Computed values

Task: estimate the ωB97M-V//r2SCAN+rVV10 result for HF adsorbed on H-terminated Ge(111), with one H on each top Ge atom (0.80 intact molecules per nm²) (remark: not checked against measurements).
Answer: adsorption energy (negative if bound) -0.13 eV